Simulation summary

At the r2SCAN+rVV10 level, Li2Rh3Sn (P-3m1) shows a density ρ of 8.88 g/cm³, a decomposition energy (negative if stable) of 120 meV/atom, an E_coh of 4.34 eV atom⁻¹ and a Fermi-level density of states of 0.50 per eV per atom.
At the r2SCAN+rVV10 level, Sn3O2F2 (P21/c) shows a density ρ of 5.81 g/cm³ and an E_coh of 4.40 eV atom⁻¹.